| formula | symmetry | case | theory | remark | hole mass (harmonic mean over directions) [m_e] |
|---|---|---|---|---|---|
| monoclinic SnPt3S8 | C2/m | under biaxial strain of +1.2% in the (100) plane | LDA | - | 1.169 |
| C4H10N4O2 | P-1 | at 4 GPa | r2SCAN+D3(BJ) | doubtful: the cell isn't fully relaxed | 5.644 |
| orthorhombic silver thioarsenate (Ag3AsS4) | Pmn2_1 | at p = 2 GPa | r²SCAN | - | 1.325 |
| CaV2O6 | C2/m | -1.5% uniaxial strain along [010] | PBEsol | doubtful | 7.323 |
| monoclinic Lu2TaNbN4O2 | Pm | - | PBEsol | doubtful | 1.431 |
| triclinic C6H16Ga2Cl4N2 | P-1 | lattice parameters set to C6H16Al2Cl4N2 values | r2SCAN+D3(BJ) | - | 2.474 |
| trigonal Pb3Cl4Br2 | P-3m1 | - | GLLB-SC | doubtful | 1.990 |
| orthorhombic Ga2BPAs2 | Imm2 | under biaxial strain of +1% in the (001) plane | PBEsol | doubtful: the gap is so narrow that the bands may be inverted | 0.170 |
| SiBr3At | Pmn21 | - | rev-vdW-DF2 | - | 1.271 |
| monoclinic Li4Ba2SrCaP4 | C2/m | +1.5% strain along [100], no Poisson relaxation | r²SCAN | - | 0.301 |
| monoclinic BaSrZr2As4O16 | C2/m | - | PBEsol | doubtful | 3.911 |
| monoclinic C4H2N10O7 | Pc | - | rVV10 | - | 2.933 |